DFT results

We ran DFT (LDA) on tetragonal ordered GeTe0.5Se0.5 (P4/mmm) and found that its E_f is -0.15 eV per atom. We ran DFT (r2SCAN) on Rb2CuPo2 (Ibam) and found that its E_f is -0.62 eV per atom. We ran DFT-PBEsol on cubic Au2MoO4 (Fd-3m) and found that its E_f is -0.69 eV per atom. When monoclinic CrCo2 (Cm) is calculated with MACE-MPA-0 (machine-learned potential), the E_f is 0.09 eV per atom. We ran SOGGA on Y4CuAuZn2 (Pmm2) and found that its E_f is -0.43 eV per atom. We ran hybrid DFT (HSE06) on LuF3 (P63/mmc) (remark: doubtful: it includes the strain energy of another functional's geometry) and found that its E_f is -4.13 eV per atom. When LuF3 (orthorhombic, Pnma) is measured, the formation enthalpy is -1681.1 kJ/mol (298 K). We ran DFT (r2SCAN) on cubic Mg2Pd6B (Fm-3m) and found that its E_f is -0.60 eV per atom. When SbAs3S4Te2 (Cm) is calculated with DFT (r2SCAN), the E_f is -0.03 eV per atom. We ran DFT (r2SCAN) on rhombohedral MgCdPt3Si (R3m) and found that its E_f is -0.70 eV per atom. When rhombohedral ordered In0.5Al0.5Se (R-3m) is calculated with DFT-PBEsol, the E_f is -0.60 eV per atom. We ran rVV10 on tetragonal CaB2Se4 (I4/m) (remark: doubtful: it includes the strain energy of another functional's geometry) and found that its E_f is -0.54 eV per atom. When Mg2GeO4 (Cmc21) is calculated with DFT (r2SCAN), the E_f is -2.51 eV per atom. We ran DFT (LDA) on AgAu3Bi4O8 (Imm2) (remark: doubtful: it includes the strain energy of another functional's geometry) and found that its E_f is -0.87 eV per atom. We ran RPA@r²SCAN on MgZrCoIn (F-43m) and found that its E_f is -0.17 eV per atom. We ran OFR2 on orthorhombic Hf4Au4BiSb3 (Fmm2) (remark: doubtful: it includes the strain energy of another functional's geometry) and found that its E_f is -0.34 eV per atom. When Sc4ZnCuGa2 (P4/mmm) is calculated with vdW-DF (remark: doubtful: it includes the strain energy of another functional's geometry), the E_f is -0.48 eV per atom. We ran LAK on NbGeAs (P4/nmm) and found that its E_f is -0.41 eV per atom. We ran PET-OMat-S (machine-learned potential) on tetragonal Mn5Ga2Pb (I-4m2) (remark: not the ground state) and found that its E_f is 0.14 eV per atom. We ran r²SCAN+D3(BJ)-ATM on tetragonal Sc5Cu4Al (P4/mmm) (remark: doubtful: it includes the strain energy of another functional's geometry) and found that its E_f is -0.33 eV per atom. When hexagonal Ti5Nb (P6/mmm) is calculated with hybrid DFT (HSE06) (remark: doubtful: it includes the strain energy of another functional's geometry), the E_f is 0.05 eV per atom. When monoclinic MgCu2SiS2TeSe (Cc) is calculated with DFT (r2SCAN), the E_f is -0.50 eV per atom. When tetragonal ordered Cd0.5Zn0.5O (I-42d) is calculated with DFT-PBEsol, the E_f is -1.24 eV per atom. When LiAgPbSe2 (P2/c) is calculated with DFT (LDA) (remark: doubtful: it includes the strain energy of another functional's geometry), the E_f is -0.50 eV per atom. We ran WC on tetragonal Zr4RuCo (I422) (remark: doubtful: it includes the strain energy of another functional's geometry) and found that its E_f is -0.32 eV per atom. When trigonal LiGeBiS3 (P3m1) is calculated with MACE-MPA-0 (machine-learned potential), the E_f is -0.56 eV per atom. We ran SOGGA on orthorhombic Y5ScGa2O2 (Amm2) (remark: doubtful: it includes the strain energy of another functional's geometry) and found that its E_f is -1.52 eV per atom. We ran hybrid DFT (HSE06) on orthorhombic Co3PdNi2 (Amm2) (remark: doubtful: it includes the strain energy of another functional's geometry) and found that its E_f is -0.07 eV per atom. When Ti5WMn4 (P4/mmm) is calculated with DFT (r2SCAN), the E_f is -0.02 eV per atom. We ran SevenNet-0 (machine-learned potential) on TiCoPtAl (Pmma) and found that its E_f is -0.73 eV per atom. We ran TPSS on Pb3SiC6 (R3m) (remark: doubtful: it includes the strain energy of another functional's geometry) and found that its E_f is 1.43 eV per atom. When KZnP (P-6m2) is calculated with r²SCAN+D3(BJ)+SOC, the E_f is -0.58 eV per atom. When W3FeS4 (P-1) is calculated with DFT (r2SCAN), the E_f is -0.50 eV per atom.